| Compound | Symmetry | System | Theory | Remark | Result | experiment |
|---|---|---|---|---|---|---|
| Ti2Rh | I4/mmm | (001) surface, 14.5 Å film | HSEsol | - | calculated band gap E_g 0.00 eV | bulk Ti2Rh (phase not stated): band gap 0 eV (a metal, no gap) |
| As3CuIr4La2 | P-4m2 | neutral lanthanum vacancy, 30-atom simulation cell | PBEsol | - | D(E) averaged from about 0.4 eV below to about 0.4 eV above E_F 0.466 states/eV per atom | - |
| CaSnSr2Te4 | P2/m | - | DD-r²SCANH | - | calculated widest DOS gap near the Fermi level E_F 2.591 eV; calculated electronic gap between occupied and empty levels 2.591 eV | - |
| ScZn8Zr3 | P3m1 | substitutional tantalum on the zirconium site (next to 12 Zn and 4 Zr), 1 out of 9 | r2SCAN | - | D(E) averaged from about 0.4 eV below to about 0.4 eV above E_F 0.845 states/eV per atom | - |
| MnNi5Pt4(101) slab | P4/m | thickness t = 9.2 Å | EV93 | - | D(E) averaged from about 0.2 eV below to about 0.2 eV above E_F 1.206 states/eV per atom; DOS spin polarization near E_F -57.12 %; maximum spin magnetic moment on a single atom 3.737 Bohr magnetons | - |
| Ti3MoAl2 | P-3m1 | - | EAM (force field) | without LO-TO splitting | top zone-centre optical mode 272 cm-1 | - |
| Rb2Ba3Cu2Sb2S10 | C2/m | neutral H interstitial, 38-atom cell | vdW-DF-cx | doubtful: the run may have ended in a false, metastable or unconverged electronic or spin state | net μ_spin per cell 0.002 Bohr magnetons; maximum spin magnetic moment on a single atom 0.000 Bohr magnetons | - |
| AgRh2Sc3(110) slab | P4/mmm | thickness t = 4.5 Å | r2SCAN | - | calculated band gap E_g 0.00 eV | - |
| A15 Nb3Rh | - | substitutional tantalum on the niobium site, 1 out of 24 | PET-MAD-S 1.6 (machine-learned potential) | - | substitutional energy -0.01 eV | - |
| AlCoLa2O6 | R-3 | substitutional zinc on the cobalt site, 1 out of 4 | PBEsol+U | - | net μ_spin per cell 11 Bohr magnetons; maximum spin magnetic moment on a single atom 3.117 Bohr magnetons | - |
| Cd3Pb4SeTe6 | P-1 | neutral tellurium antisite on the lead site (next to 1 Se and 5 Te), 28-atom simulation cell | HSE06 | - | calculated widest DOS gap near the Fermi level E_F 0.623 eV; calculated electronic gap between occupied and empty levels 0.623 eV | - |
| AgPd3Zn2Si4 | C2 | - | r2SCAN | - | shear sound speed (polycrystalline) 2.501 km/s; Debye temperature derived from elastic moduli 328.9 K | - |
| Rh3In4 | R-3m | (0001) surface, 14.5 Å film | r²SCAN+SOC | - | E_surf 1.07 J/m^2 | - |
| BiTe2Y3 | C2/m | - | r2SCAN | - | shortest interatomic distance 3.103 Å | - |
| BiGaGe3Te6 | Cm | neutral copper in an interstitial position, pure-element reservoirs, 33-atom supercell | PET-OMat-S (machine-learned potential) | doubtful: it includes the strain energy of another functional's geometry | defect formation energy 0.38 eV | - |
| Ag2LaZn | R-3m | neutral zinc vacancy, 32-atom simulation cell | HSE06 | - | D(E) averaged from about 0.4 eV below to about 0.4 eV above E_F 0.543 states/eV per atom | - |
| MoS2Se2Ta | P2/m | 2D form, 2-layer | LDA | - | D(E) averaged from about 0.2 eV below to about 0.2 eV above E_F 0.581 states/eV per atom | - |
| AsCaFRh(100) slab | P4/nmm | thickness t = 10.0 Å | HSE06 | - | D(E) averaged from about 0.2 eV below to about 0.2 eV above E_F 0.167 states/eV per atom | - |
| FeMnP2Zr | I-4m2 | - | TM | - | D(E) averaged from about 0.4 eV below to about 0.4 eV above E_F 0.601 states/eV per atom | - |
| Fe4Ni7Pd(001) slab | P-1 | thickness t = 18.4 Å | HSE06 | - | D(E) averaged from about 0.2 eV below to about 0.2 eV above E_F 0.265 states/eV per atom; DOS spin polarization near E_F -16.00 %; maximum spin magnetic moment on a single atom 3.499 Bohr magnetons | - |
| Ge2NiTi(100) slab | P4/nmm | thickness t = 11.0 Å | HISS | - | workfunction 4.47 eV | - |
| CeNi2Al3 | P6/mmm | neutral Ce-on-Ni antisite, 36-atom cell, from the pure elements | HSE06 | doubtful: it includes the strain energy of another functional's geometry | defect formation energy 3.51 eV | - |
| PtSe4Te | C2/m | 2D form, 1L | r²SCAN+D3(BJ) | - | ionization energy 5.21 eV | - |
| NbTe2 | P63/mmc | sheet, 2 layers | r²SCAN+D3(BJ) | - | D(E) averaged from about 0.2 eV below to about 0.2 eV above E_F 0.797 states/eV per atom | - |
| V2W3N5 | Cm | - | r2SCAN | - | unit cell dimension a 7.389 Å; unit-cell parameter b 2.823 Å; cell length c 9.633 Å | - |
| Nb2Ta9(001) slab | C2/m | thickness t = 10.9 Å | PET-OMAD-S (machine-learned potential) | - | E_surf 2.83 J/m^2 | - |
| AuMgPdZn5 | C2/m | - | BEEF-vdW | doubtful: it includes the strain energy of another functional's geometry | MgPd2Zn5–MgAu2Zn5 mixing energy (Immm endmembers as reference) 6.754 meV atom⁻¹ | - |
| In3AlP3Sb | Pm | neutral Sb interstitial, 32-atom cell | r2SCAN | doubtful: the moment doesn't fit the electron count, so bands are partly filled on this k-mesh | net μ_spin per cell 0.833 Bohr magnetons; maximum spin magnetic moment on a single atom 0.212 Bohr magnetons | - |
| Ag3Au2Mg4 | P-3m1 | - | r2SCAN | - | unit cell dimension a 4.607 Å; cell length c 8.678 Å | - |
| TaWS3Te | P1 | - | MVS | - | D(E) averaged from about 0.4 eV below to about 0.4 eV above E_F 0.398 states/eV per atom | - |
| Al5In3Pt6Si | R3 | - | HSE06 | - | ΔH_f -0.87 eV atom⁻¹ | - |
| As3BGa4Sb2(11-20) slab | R3m | thickness t = 8.0 Å | HSE06 | - | calculated E_g^dir 1.337 eV | - |